LiCuIn2Te3Se [Cm] by DFT-PBEsol => ΔHf -0.44 eV/atom
HfMoGa [I4mm] by DFT-PBEsol => cell volume per atom 16.8 Å^3/atom
Y2Zn2Te [P-6m2] by DFT-HSE06 => electronic DOS in a window of about ±0.2 eV centered on the Fermi energy 0.435 states/eV per atom
IrSiS [P21/c] by DFT-r2SCAN => ΔHf -0.73 eV/atom
1T-VSe2, +1% [0001] uniaxial strain by r2SCAN+D3(BJ) => magnetization M 0.36 μB/atom
InGa4P5 [Imm2] by DFT-HSE06 => ΔHf -0.47 eV/atom
CoGaS [Pmn21], at the lattice parameters of IrGaS by DFT-PBEsol (remark: without LO-TO splitting) => maximum zone-center phonon frequency (no LO-TO splitting) 356 1/cm
Mg4SnC2Sb [P-6m2] by DFT-PBEsol => electronic DOS in a window of about ±0.2 eV centered on the Fermi energy 0.688 states/eV per atom